| formula | symmetry | case | theory | remark | result |
|---|---|---|---|---|---|
| HfTiNS | No. 160 | - | optB88-vdW | - | density of states within about 0.2 eV of the Fermi level 0.655 states/eV per atom; mean Fermi velocity 3.822 10⁵ m/s; Drude plasma energy (mean over directions) 4.813 eV; Drude plasma energy (in the basal plane) 4.737 eV; Drude plasma energy (along c) 4.960 eV; resistivity times mean free path, ρλ (mean over directions) 9.574 10⁻¹⁶ Ω m² |
| Zr2SSeTe2 | No. 156 | +1% axial strain in the [11-20] direction | rev-vdW-DF2 | - | density of states within about 0.2 eV of the Fermi level 0.235 states/eV per atom; energy relative to the unstrained cell 0.613 meV/atom; uniaxial stress, positive in tension 0.803 GPa |
| Zr5WC3 | No. 156 | - | LDA | doubtful | density of states within about 0.2 eV of the Fermi level 0.851 states/eV per atom |
| AuIn2 | No. 225 | uniaxial ε_[111] = +1.6%, ε⊥ = 0 | PBEsol+SOC | - | density of states within about 0.2 eV of the Fermi level 0.351 states/eV per atom; mean Fermi velocity 10.80 10⁵ m/s; energy relative to the unstrained cell 1.543 meV/atom; uniaxial stress, positive in tension 1.550 GPa |
| Pd2NiAl3 | No. 123 | - | optB88-vdW | - | density of states within about 0.2 eV of the Fermi level 0.362 states/eV per atom |
| Li4CaN2 | No. 166 | - | PBEsol | - | density of states within about 0.2 eV of the Fermi level 0.426 states/eV per atom |
| CdTi4SnC2 | No. 187 | - | HSE06 | - | density of states within about 0.2 eV of the Fermi level 0.274 states/eV per atom |
| Pd5In | P-62m | on the lattice of Ag5In | HSE06 | - | density of states within about 0.2 eV of the Fermi level 0.457 states/eV per atom |
| BaAuZn2 | No. 166 | - | OFR2 | - | density of states within about 0.2 eV of the Fermi level 0.684 states/eV per atom; mean Fermi velocity 5.067 10⁵ m/s |
| Sr2PdCuP2 | No. 187 | - | r2SCAN | - | density of states within about 0.2 eV of the Fermi level 0.195 states/eV per atom |
| Sc3PdN | No. 140 | - | LDA | - | density of states within about 0.2 eV of the Fermi level 1.101 states/eV per atom |
| BaSrCuAs2 | Cmc21 | +3% shear strain between [001] and [010] | AM05 | - | density of states within about 0.2 eV of the Fermi level 0.625 states/eV per atom; energy relative to the unstrained cell 1.584 meV/atom; shear stress 0.616 GPa |
| NbMo2 | Cmcm | - | OFR2 | - | density of states within about 0.2 eV of the Fermi level 0.509 states/eV per atom |
| Cu6MgAl | P-6m2 | - | PBEsol | doubtful | density of states within about 0.2 eV of the Fermi level 0.330 states/eV per atom |
| SrTiPt2Al | No. 119 | - | WC | - | density of states within about 0.2 eV of the Fermi level 1.054 states/eV per atom |
| TaZrWMo | No. 216 | - | r2SCAN | - | density of states within about 0.2 eV of the Fermi level 1.131 states/eV per atom; mean Fermi velocity 5.529 10⁵ m/s; shear modulus (Hill average) 51.63 GPa; Young's modulus (Hill average) 142.8 GPa; elastic constant C11 293.6 GPa; elastic constant C12 158.7 GPa |
| MoP | No. 187 | +2% biaxial strain parallel to (11-20), zero out-of-plane strain | HSE06 | - | density of states within about 0.2 eV of the Fermi level 0.301 states/eV per atom; mean Fermi velocity 7.622 10⁵ m/s; energy relative to the unstrained cell 21.67 meV/atom; mean in-plane stress, positive in tension 11.77 GPa |
| MgRh2NiC | No. 123 | - | LDA (VWN) | - | density of states within about 0.2 eV of the Fermi level 0.252 states/eV per atom |
| Cu6Al2B | No. 225 | - | PBEsol | - | density of states within about 0.2 eV of the Fermi level 0.312 states/eV per atom |
| ScTiRh | No. 129 | - | LDA | - | density of states within about 0.2 eV of the Fermi level 0.937 states/eV per atom |
| Mg2Sc2Cu3 | No. 166 | - | LDA | - | density of states within about 0.2 eV of the Fermi level 0.563 states/eV per atom |
| Pt2Te | No. 194 | +4.5% axial strain in the [1-100] direction | PBEsol | - | density of states within about 0.2 eV of the Fermi level 0.488 states/eV per atom; energy relative to the unstrained cell 11.29 meV/atom; uniaxial stress, positive in tension 4.348 GPa |
| In4HgSeTe2 | No. 10 | external pressure of 2 GPa | HSEsol | doubtful: differences from other cells or methods may come from unequal k-meshes, smearings or other settings | density of states within about 0.2 eV of the Fermi level 0.322 states/eV per atom |
| TiGeSi | No. 12 | - | OFR2 | - | density of states within about 0.2 eV of the Fermi level 0.512 states/eV per atom |
| Hf2InN | No. 194 | under biaxial strain of +3% in the (11-20) plane | HSE06 | - | density of states within about 0.2 eV of the Fermi level 0.313 states/eV per atom; energy relative to the unstrained cell 28.06 meV/atom; mean in-plane stress, positive in tension 8.654 GPa |
| FeCo2Sn4 | No. 139 | - | r2SCAN | - | density of states within about 0.2 eV of the Fermi level 0.594 states/eV per atom; spin polarisation near the Fermi level -28.79 %; largest spin moment on one atom 2.239 μB |
| Hf2TiMnAl3 | P6mm | -1% uniaxial strain along [11-20] | PBEsol | - | density of states within about 0.2 eV of the Fermi level 0.747 states/eV per atom; spin polarisation near the Fermi level 30.67 %; largest spin moment on one atom 1.575 μB; energy relative to the unstrained cell 0.979 meV/atom; uniaxial stress, positive in tension -1.935 GPa |
| NiSiGe | No. 31 | lattice fixed to that of PtSiGe | HSE06 | - | density of states within about 0.2 eV of the Fermi level 0.357 states/eV per atom |
| InTeS | Cmcm | at 4.5 GPa | r2SCAN | - | density of states within about 0.2 eV of the Fermi level 0.192 states/eV per atom |
| MnAu2Ga | No. 225 | - | rSCAN | - | density of states within about 0.2 eV of the Fermi level 0.370 states/eV per atom; mean Fermi velocity 9.058 10⁵ m/s; spin polarisation near the Fermi level -24.82 %; largest spin moment on one atom 4.135 μB |
| TaZr2SiC4 | P3m1 | at 4.5 GPa | PBEsol | - | density of states within about 0.2 eV of the Fermi level 0.441 states/eV per atom |
| Sr2Cu | No. 225 | lattice fixed to that of Sr2Rh | rev-vdW-DF2 | doubtful: the average over energy may be far from the value at the Fermi level itself, and can even change the other way | density of states within about 0.2 eV of the Fermi level 1.051 states/eV per atom |